{"formula": "matlockite (PbFCl)", "sg": "P4/nmm", "case": "at 6 GPa", "xc": "PBE", "CBM effective mass [m_0]": 0.39}
{"formula": "HfNiGeSi", "sg": "#31", "xc": "LAK", "mean density of states in a window of roughly ±0.2 eV centred on E_F [states/eV per atom]": 0.290}
{"formula": "L12 LaPd3", "case": "-1% biaxial strain in the (001) plane", "xc": "PET-MAD-S 1.6 (machine-learned potential)", "min. optical phonon freq. at Γ (imag. as negative) [cm^-1]": 93.27}
{"formula": "CsAlHf2S5O", "sg": "#38", "xc": "SevenNet-l3i5 (machine-learned potential)", "atomic volume [Å^3/atom]": 23.8}
{"formula": "ScPb2PS6", "sg": "#225", "xc": "r2SCAN", "mean density of states in a window of roughly ±0.2 eV centred on E_F [states/eV per atom]": 0.392}
{"formula": "Ag6AlBi", "sg": "#25", "xc": "PBEsol", "remark": "doubtful: it includes the strain energy of another functional's geometry", "E_form [eV atom⁻¹]": 0.02}
{"formula": "TaNbO4", "sg": "#65", "case": "at 20 GPa", "xc": "LAK", "mean density of states in a window of roughly ±0.2 eV centred on E_F [states/eV per atom]": 0.404}
{"formula": "Ag7In3", "sg": "#156", "case": "-1.6% uniaxial strain along [0001]", "xc": "PET-MAD-S 1.6 (machine-learned potential)", "E_strained − E_unstrained [meV atom⁻¹]": 0.860, "uniaxial stress (tension positive) [GPa]": -0.852}